{"compound": "Zr3PdHg4", "space_group": "I4/mmm", "method": "PBEsol", "remark": "doubtful: the cell and its end members may not have kept one structure", "alloy formation enthalpy from the P4/mmm parent compounds ZrHg and PdHg [meV/atom]": 53.54}